Calculated properties

elementary step CHCHC* → CHC* + CH* on Rh(111) at an N precoverage of 4.0 nm⁻², simulation cell of 1.01 nm² in the surface plane by optB88-vdW//rev-vdW-DF2 (remark: not checked against measurements) -> reaction energy with each species adsorbed separately 0.29 eV
the reaction cyclo[CCHCHCHCHCH]* + O* → cyclo[CCCHCHCHCH]* + OH* on Ru(10-11) by RPBE//rev-vdW-DF2 (remark: not checked against measurements) -> reaction energy with each species adsorbed separately 0.39 eV
reaction Cu(acac)* + H* → Cu* + Hacac* on Al-terminated θ-CuAl2(001), Hacac: acetylacetone (enol), acac: acetylacetonate by r2SCAN+rVV10//rev-vdW-DF2 (remark: this method puts whole depositions too far uphill; the surface itself rearranges) -> reaction energy with each species adsorbed separately 0.52 eV
H-terminated Si(001)-(2×1) with one monolayer of Ge on top, bare only at the reaction site, reaction AsHC(CH3)3* → AsH2* + CH2C(CH3)2(g) (β-hydride elimination; the group's β H atom goes to the As atom that bore the alkyl) at the two atoms of one dimer (Ge-AsHC(CH3)3 and Ge-H), 2.36 nm² slab cell by RPBE//r2SCAN+rVV10 (remark: not checked against measurements) -> reaction energy with products at infinite separation 0.41 eV, ΔE_rxn (adsorbed products, before desorption) 0.50 eV, energy required to desorb the gaseous product -0.09 eV
dissociation of adsorbed BHF2 into adsorbed BHF and F on Mo(110) by rev-vdW-DF2 (remark: not checked against measurements) -> reaction energy with each species adsorbed separately -0.25 eV
dissociation of adsorbed HCN into adsorbed CH and N on Ir(111) by RPBE//rev-vdW-DF2 (remark: not checked against measurements) -> reaction energy with each species adsorbed separately -0.80 eV
the reaction Ta(NH3)F5* → Ta(NH2)F5* + H* on N-terminated ε-TaN(10-11) by rev-vdW-DF2 (remark: this method puts whole depositions too far uphill; a bond is so stretched that an adsorbate may be little more than its pieces) -> reaction energy with each species adsorbed separately -0.52 eV
CH3NC(CH3)NCH2O* + O* -> CH3NC(CH3)NCHO* + OH* on Cu (111) by RPBE//rev-vdW-DF2 (remark: not checked against measurements) -> reaction energy with each species adsorbed separately -1.06 eV
Si(100)-(2×1), with one H on each dimer atom, etch step (*Si)2SiF2 + F(g) → (*Si)SiF3 + *Si• (F• breaking the Si-Si back bond; once the site has reacted with 1 HF), 1.18 nm² cell by r2SCAN+rVV10 (remark: not checked against measurements; the path was followed in a higher electronic state) -> ΔE_rxn (separated reactants → product) -4.03 eV
amorphous SiO2 with 4.1 OH per nm², reaction OH* + AcOH → OAc* + H2O (AcOH = acetic acid), 1.45 nm² cell by optB88-vdW//r2SCAN+rVV10 (remark: not checked against measurements; one patch of a glass that a learned potential made; the slab has a lower form) -> energy of the adsorbed products relative to the separated reactants -0.59 eV, ΔE, separated reactants → separated products -0.01 eV, energy of the separated products relative to the separated reactants, with surface annealing -0.20 eV, energy of desorption of the volatile product 0.59 eV
SiH2I2(a) → SiH2I(a) + I(a) on the Si-terminated (112) face of the tetragonal polymorph of MoSi2 by r2SCAN+rVV10//rev-vdW-DF2 (remark: not checked against measurements) -> reaction energy with each species adsorbed separately -1.47 eV
amorphous Si3N4 with 4.3 NH2 and 4.3 NH per nm², reaction [C4H8O]* + Mo(CO)6 → [C4H8O]Mo(CO)5* + CO at a full inhibitor layer of butanal (bound by butanal → C4H8O*; 0.9 per nm²), 1.16 nm² cell by r2SCAN+rVV10 (remark: not checked against measurements; its edge-sharing tetrahedra may be unusually reactive; one patch of a glass that a learned potential made; the slab has a lower form) -> energy of the adsorbed products relative to the separated reactants 1.44 eV
amorphous SiC:H with a hydrogen content of 42 at.% (simulation cell Si40C44H60), reaction Si-CH3 + HF → Si-F + CH4 of one molecule with one Si-CH3 bond, attack at Si in 4-fold C coordination, breaking a typical 1.86 Å bond to C, which has 3 H and 1 Si nearest neighbors and bond angles of 107°, 113° and 114° with that bond by rev-vdW-DF2 on r2SCAN+rVV10 geometries (remark: the same calculation in r2SCAN+rVV10 missed its lab check on reaction energies; the glass is a bond-switching model) -> ΔE_rxn (vs. free molecule + empty glass, by-product removed to the gas phase, negative = favourable) -1.51 eV
reaction Ti(C2H5)CpCl2* → TiCpCl2* + C2H5* on Al-terminated γ-TiAl(110) by optB88-vdW//rev-vdW-DF2 (remark: this method puts whole depositions too far uphill) -> reaction energy with each species adsorbed separately -0.61 eV
OH-terminated amorphous HfO2 (6.7 OH nm⁻²), reaction Hf(NMe2)4 → HfC8H24N4(H)* (in which the surface's O-H bond parts, with what it took from the surface in brackets; Hf(NMe2)4 = tetrakis(dimethylamido)hafnium) at a full inhibitor layer of methanethiol (bound by MeSH + OH* → CH3S* + H2O; 3.3 per nm²), lateral cell area: 1.19 nm² by r2SCAN+rVV10 (remark: not checked against measurements; one patch of a glass that a learned potential made) -> energy of the adsorbed products relative to the separated reactants -1.77 eV
dissociation of adsorbed CNH into adsorbed CN and H on Co(0001) by rev-vdW-DF2 (remark: not checked against measurements) -> reaction energy with each species adsorbed separately -0.43 eV
reaction Ni(dmap)2* → Ni(CH3N(CH3)CHCH(CH3)O)(dmap)* + H* on Ni/Si-terminated NiSi(111), dmap: 1-dimethylamino-2-propoxide by r2SCAN+rVV10//rev-vdW-DF2 (remark: this method puts whole depositions too far uphill) -> reaction energy with each species adsorbed separately -1.71 eV
otherwise clean Si(001)-2×1, with one C atom just under the site, reaction SiH3* → SiH2* + H* (decomposition of an adsorbed fragment; the group's H moves to a surface Si atom that is three or more bonds from its site, and its Si atom bonds to a surface Si atom that is two bonds from its site) at the two atoms of one dimer (Si-SiH3 and Si-H), 2.36 nm² cell by RPBE//r2SCAN+rVV10 (remark: not checked against measurements) -> reaction energy for forming the product at the most favourable site found -1.21 eV
otherwise H-passivated Ge(110) surface, reaction SnCl4(g) → SnCl3* + Cl* (dissociative adsorption) at two bonded surface atoms (bare Ge and bare Ge), 1.36 nm² slab cell by rev-vdW-DF2//r2SCAN+rVV10 (remark: not checked against measurements) -> reaction energy ΔE, separated reactants → product -2.11 eV
OH-terminated amorphous Al2O3 (7.2 OH nm⁻²), reaction OH* + PhCOOH → C7H5O2* + H2O (PhCOOH = benzoic acid), lateral cell area: 1.11 nm² by rev-vdW-DF2//r2SCAN+rVV10 (remark: not checked against measurements; one patch of a glass that a learned potential made; other bonds change too; the slab has a lower form) -> ΔE, separated reactants → separated products -0.65 eV, energy of desorption of the volatile product 0.42 eV
AlH(CH2CHCH2)* → Al(CH2CHCH2)* + H* on Al/Ni-terminated NiAl(110) by r2SCAN+rVV10//rev-vdW-DF2 (remark: this method puts whole depositions too far uphill) -> reaction energy with each species adsorbed separately -0.16 eV
the reaction RuH2(PF3)* → RuH2* + PF3* on Al-terminated RuAl(100) by r2SCAN+rVV10//rev-vdW-DF2 (remark: this method puts whole depositions too far uphill; an adsorbate has partly split) -> reaction energy with each species adsorbed separately 0.71 eV
Mo(NH)Cl* → Mo(NH)* + Cl* on the Mo/N-terminated β-Mo2N(001) surface by optB88-vdW//rev-vdW-DF2 (remark: this method puts whole depositions too far uphill; the program warned about an electronic state) -> reaction energy with each species adsorbed separately 0.87 eV
the reaction CH3F* → CH3* + F* on Si-terminated C54-TiSi2(111) by r2SCAN+rVV10//rev-vdW-DF2 (remark: not checked against measurements) -> reaction energy with each species adsorbed separately -1.91 eV
reaction cod* → cyclo[CCH2CH2CHCHCH2CH2CH]* + H* on Si-terminated IrSi(011) (axes b < a < c), cod: 1,5-cyclooctadiene by RPBE//rev-vdW-DF2 (remark: not checked against measurements) -> reaction energy with each species adsorbed separately 0.48 eV
the reaction Ti(CH3)Br3* + H* → TiBr3* + CH4* on Al-terminated Al3Ti(110) by RPBE//rev-vdW-DF2 (remark: this method puts whole depositions too far uphill; the program warned about an electronic state) -> reaction energy with each species adsorbed separately -0.72 eV
*SiH3CH3 → *CH3 + *SiH3 on the Si-terminated (110) facet of Mo3Si by RPBE//rev-vdW-DF2 (remark: not checked against measurements) -> reaction energy with each species adsorbed separately 0.23 eV
reaction AlCpI* → AlI* + (Cp)* on Al-terminated Al3Ta(110) by optB88-vdW//rev-vdW-DF2 (remark: this method puts whole depositions too far uphill; the surface itself rearranges) -> reaction energy with each species adsorbed separately 0.33 eV
the reaction Rh(cyclo[CCHCHCHCH])(CO)2* → Rh(CO)2* + cyclo[CCHCHCHCH]* on Al/Rh-terminated RhAl(110) by rev-vdW-DF2 (remark: this method puts whole depositions too far uphill) -> reaction energy with each species adsorbed separately 0.14 eV
the reaction Al(MeCp)(CH3)* → Al(CH3)* + (MeCp)* on Al/Sc-terminated Al3Sc(111) by rev-vdW-DF2 (remark: this method puts whole depositions too far uphill) -> reaction energy with each species adsorbed separately -0.87 eV
reaction Ru(tmm)(CO)* → Ru(tmm)* + CO* on Ru/Si-terminated CsCl-type RuSi(110), tmm: trimethylenemethane by optB88-vdW//rev-vdW-DF2 (remark: this method puts whole depositions too far uphill) -> reaction energy with each species adsorbed separately 0.27 eV
H elimination from cyclo[CH2CHCHCHCHCHCHCH]* to give cyclo[CCH2CHCHCHCHCHCH]* + H* on the Si-terminated (011) face of PtSi (b < a < c) by r2SCAN+rVV10//rev-vdW-DF2 (remark: not checked against measurements) -> reaction energy with each species adsorbed separately -0.38 eV